Simulation summary

Within PBEsol + Boltzmann transport with electron-phonon scattering, body-centered cubic Li (remark: the same calculation in r2SCAN missed its lab check on Hall coefficients for a constant mean free path) is found to have an ordinary RH at 295 K (low-field limit, negative if electron-like) of -1.39 ×10⁻¹⁰ m³/C and a phonon-limited Hall mobility μH at 295 K of 13 cm2/V·s.

Within r²SCAN ΔSCF on r²SCAN+rVV10 geometries, an N atom (in C16H41N4Nb; bonded to H, 2 C and Nb; donating an H bond to O; N-C 1.49 Å, N-Nb 2.38 Å) of reacted Nb(NtBu)(NEt2)3 (turned into C16H41N4Nb (with H2 from the slab, on O)) on α-cristobalite SiO2 (101) with silanol number αOH = 4.9 nm⁻² (single silanols) (coverage 0.61 per nm²) (remark: not checked against measurements; other products may be lower) is found to have a core-level N 1s binding-energy shift (relative to N bonded to 2 C and Nb in gaseous Nb(NtBu)(NEt2)3) of 2.70 eV, an initial-state part of the N 1s shift (relative to N bonded to 2 C and Nb in gaseous Nb(NtBu)(NEt2)3) of 2.64 eV and a final-state (screening) part of the N 1s shift (relative to N bonded to 2 C and Nb in gaseous Nb(NtBu)(NEt2)3) of 0.06 eV.

the gas-phase ligand exchange Ru(C2H5)Cp(CO)2 + BH3 → RuHCp(CO)2 + BH2CH2CH3 was studied in PBE0-D3(BJ)//ωB97X-D3(BJ) (remark: not checked against measurements; part of the path wasn't followed, so the barrier may be higher), where its 298 K activation enthalpy for the singlet channel measured from the separated-reactant asymptote equals 66.0 kJ/mol.

Ru on Al's site in YAl3N4 (space group Cm) (an ordered alloy, on the 2a site with 4 N neighbours at a mean 1.95 Å) was studied in DD-RSH-CAM, where its minimum Ru–N interatomic distance in charge state +3 equals 1.82 Å, its displacement of Ru from the lattice site in charge state +3 equals 0.18 Å, its minimum Ru–N interatomic distance in charge state +2 equals 1.89 Å, its displacement of Ru from the lattice site in charge state +2 equals 0.18 Å, its minimum Ru–N interatomic distance in charge state +1 equals 1.93 Å and its displacement of Ru from the lattice site in charge state +1 equals 0.15 Å.

the gas-phase oxidative addition Rh(C2H4)Cp + H2 → RhH2(C2H4)Cp was studied in CCSD(T)//ωB97X-D3(BJ) (remark: the same calculation in ωB97M-V missed its lab check on activation energies; its basis overbinds saddles with such heavy atoms, so the barrier is probably too low), where its singlet TS enthalpy at 298 K with respect to the isolated reactants (step 2 of 2) equals -73.6 kJ/mol.

a perovskite SrTiO3 supercell of 8 formula units with 1 Ti replaced by Y and another 1 by Ta (lowest arrangement found, stress-free, space group P1, pseudocubic axes a ≤ b ≤ c) was studied in LDA (remark: not checked against measurements), where its a-axis length equals 3.913 Å, its b lattice parameter equals 3.916 Å, its c equals 3.925 Å, its V/Z equals 60.14 Å^3, its mean bridging-anion bond angle between neighbouring octahedra equals 162.9 degrees and its max(abs(α − 90°), abs(β − 90°), abs(γ − 90°)) equals 0.2 degrees.

An ordered alloy with Cd substituting for 1 of 8 Ga atoms in GaAs (space group F-43m, #216) (neutral Ga7CdAs8 cell of symmetry F-43m, in tension along [111], other stresses relaxed) was studied in r2SCAN, where its lateral strain ε_lat parallel to [1-10] at 1% axial extension equals -0.3 %, its lateral strain ε_lat parallel to [1-10] at 2.5% axial extension equals -0.6 %, its lateral strain ε_lat parallel to [1-10] at 5% axial extension equals -1.2 %, its lateral strain ε_lat parallel to [1-10] at 7.5% axial extension equals -1.6 %, its lateral strain ε_lat parallel to [1-10] at 10% axial extension equals -1.9 % and its lateral strain ε_lat parallel to [1-10] at 12.5% axial extension equals -2.1 %.

Within r²SCAN+rVV10//rev-vdW-DF2, WO2Cl adsorbed on W(110) (remark: the same calculation in rev-vdW-DF2 missed its lab check) is found to have an adsorption energy (negative values indicate binding) of -5.78 eV and a formation energy referenced to solid W and gas-phase HCl, H2O and H2 of -3.78 eV.

Within ωB97M(2)//PBE0-D3(BJ), the gas-phase reaction SbEt2 → SbEt + Et is found to have a BDE at 298 K of 214.7 kJ/mol.

the gas-phase dissociative ionization e⁻ + MoO2I2 → MoOI2 + O⁺ + 2 e⁻ was studied in B2GP-PLYP-D3(BJ)//ωB97X-D3(BJ) (remark: not checked against measurements), where its thermodynamic energy threshold E_thr at 0 K equals 20.07 eV.

Within DLPNO-CCSD(T)/CBS//B3LYP-D4 plus ωB97M-V/SMD solvation, the formation of Si(OH)(ONH2)(NHSiH3)2 and SiH3(NH2) from NH2OH and Si(OH)(NHSiH3)3 in aqueous solution (undissociated molecules at 1 mol/L in pure water, no explicit solvent) (remark: checked against only a few measurements) is found to have a ΔG of reaction (25 °C) of -25.6 kJ/mol.

The reaction Ru(PhEt)(Et-chd) → RuC8H12* + C8H10* (Ru(PhEt)(Et-chd) = (1-ethyl-1,4-cyclohexadiene)(ethylbenzene)ruthenium) on amorphous Ta2O5 surface with an OH density of 4.7 nm⁻² (1.27 nm² cell, gas at 10 Pa) was studied in transition-state theory on rev-vdW-DF2//r²SCAN+rVV10 (remark: this method missed its lab check on sticking probabilities; a by-product's leaving isn't counted; a lower path may exist; crowded by its periodic images; one patch of a glass that a learned potential made; the product can fall back, so it assumes a further step that takes 1 s; the saddle may be that of another motion; the slab has a lower form; with estimated vibrations), where its log10(r_net / s⁻¹) per site at 150 °C, competing reactions neglected equals -16.3, its log10(r_net / s⁻¹) per site at 250 °C, competing reactions neglected equals -16.2, its log10(r_net / s⁻¹) per site at 350 °C, competing reactions neglected equals -16.1 and its log10(r_net / s⁻¹) per site at 450 °C, competing reactions neglected equals -16.1.